| Crystal | Space group | Method | Remark | Energy of mixing from SnHg3Se4 and SnCd3Se4 in the I-42m structure [meV/atom] |
|---|---|---|---|---|
| SnCd2HgSe4 | I-4 | WC | doubtful: it includes the strain energy of another functional's geometry | 1.901 |